Simulation summary

Formula  System  Method  Remark  Result
monoclinic HfO2  complex formed by substitutional Ti on the Hf site and substitutional Lu on the Hf site, charge +1, spin 1, about C1 symmetry, nucleus: O with 1 Ti at 1.82 Å, 1 Hf at 2.20 Å and 1 Lu at 2.26 Å, 2.59 Å from the atom with the most spin  HSE  -  p-projected spin magnetization within the atom's PAW sphere 0.077 electrons
SiO2 (amorphous, dried, strained and exposed Si, free OH: 1.4/nm²)  surface O atom (bonded to 2 Si, and to Zr of the adsorbate; 0.7 Å below the adsorbate-free surface's top heavy atom) beside intact adsorbed Zr(NMe2)4, adsorbed at an areal density of 0.69/nm²  PBEsol ΔSCF on r2SCAN+rVV10 geometries  its lab check passed, but had no case like this; one small patch, and a learned potential made the glass; the surface is metastable, as it has a lower form  O 1s BE (vs. E_vac of the adsorbate-free surface, one-point calibration to experiment) 537.05 eV; XPS chemical shift of O 1s from the substrate component -1.13 eV